Calculated properties

Calculations on the second intermediate in the aqueous cleavage of the Hf-O bond of Hf(OSiH3)2(OH)-OSiH3 (a cluster model of a silicate of Hf) by HF (3 further explicit waters, etchant at 1 mol/L, a path on which the metal first binds the new group; at this point: with the bond whole and a new group other than water on the metal) with ωB97M-V/SMD//B3LYP-D4 yield a Hf-O Wiberg bond order (bond to the leaving group) of 0.30, an intrinsic atomic orbital charge on the central Hf of 1.72 e, an intrinsic atomic orbital charge on the leaving O of -0.85 e and a Hf-F Wiberg bond order (new bond) of 0.62.

Calculations on the second transition state in the aqueous cleavage of the Hf-O bond of Hf(OSiH3)2(OH)-OSiH3 (a cluster model of a silicate of Hf) by F⁻ (3 further explicit waters, etchant at 1 mol/L, a path on which the metal first binds the new group; at this point: 2 H transfers) with ωB97M-V/SMD//B3LYP-D4 yield a Hf-O Wiberg bond order (bond to the leaving group) of 0.38, an intrinsic atomic orbital charge on the central Hf of 1.70 e and an intrinsic atomic orbital charge on the leaving O of -0.92 e.

Calculations on the first transition state in the aqueous cleavage of the Hf-O bond of Hf(OH)3-OSi(OH)3 (a cluster model of a silicate of Hf) by H3PO4 (3 further explicit waters, etchant at 1 mol/L, a path on which the metal first binds the new group; at this point: Hf-O forms) with ωB97M-V/SMD//B3LYP-D4 yield a Hf-O Wiberg bond order (forming bond) of 0.10.

With ωB97M-V/SMD//B3LYP-D4, we obtain for the intermediate in the aqueous cleavage of the Hf-O bond of Hf(OH)3-OZr(OH)3 (a cluster model of doped or mixed HfO2) by F⁻ (3 further explicit waters, etchant at 1 mol/L, a path on which the metal first binds the new group; at this point: with the bond whole and a new group other than water on the metal) a Hf-O Wiberg bond order (bond to the leaving group) of 0.47, an intrinsic atomic orbital charge on the central Hf of 1.73 e, an intrinsic atomic orbital charge on the leaving O of -0.83 e and a Hf-F Wiberg bond order (new bond) of 0.60.

With ωB97M-V/SMD//B3LYP-D4, we obtain for the second intermediate in the aqueous cleavage of the Hf-O bond of Hf(OSiH3)2(OH)-OSiH3 (a cluster model of a silicate of Hf) by HCl (3 further explicit waters, etchant at 1 mol/L, its parts already together, a path on which the metal first binds the new group; at this point: with the bond whole and a new group other than water on the metal) a Hf-O Wiberg bond order (bond to the leaving group) of 0.32, an intrinsic atomic orbital charge on the central Hf of 1.62 e, an intrinsic atomic orbital charge on the leaving O of -0.84 e and a Hf-Cl Wiberg bond order (new bond) of 0.60.

With ωB97M-V/SMD//B3LYP-D4, we obtain for TS-4 in the aqueous H3PO4 etching of HfO2, modelled as Hf-O bond cleavage in the Hf(OH)3-OHf(OH)3 cluster (2 further explicit waters, etchant at 1 mol/L, a path on which the metal first binds the new group; at this point: Hf-O forms) a Hf-O Wiberg bond order (bond to the leaving group) of 0.51, an intrinsic atomic orbital charge on the central Hf of 1.80 e, an intrinsic atomic orbital charge on the leaving O of -0.81 e and a Hf-O Wiberg bond order (forming bond) of 0.07.

Calculations on the second transition state in the aqueous cleavage of the Hf-O bond of Hf(OH)3-OHf(OH)3 (a cluster model of HfO2) by oxalic acid (3 further explicit waters, etchant at 1 mol/L, a path on which the metal first binds the new group; at this point: Hf-O forms) with ωB97M-V/SMD//B3LYP-D4 yield a Hf-O Wiberg bond order (bond to the leaving group) of 0.59 and a Hf-O Wiberg bond order (forming bond) of 0.06.